First-principles data

[LAK on r2SCAN geometries] a-InGaZnO4, Ga atom (neighbours O at 1.85, 1.85 and 1.87 Å; H at 1.59 Å; nearest metal Ga at 3.03 Å; 1.59 Å from the defect) at an O vacancy holding two H (charge 0; as two H on metals; the missing O was bonded to 1 In and 2 Ga; nearest metals Ga at 2.0 Å, Ga at 2.0 Å, In at 2.4 Å, Zn at 2.9 Å and Zn at 3.0 Å) (remark: such values missed their lab check; a learned potential made the glass): ⁷¹Ga NMR quadrupolar coupling parameter C_Q = -9.3 MHz, ηQ = 0.32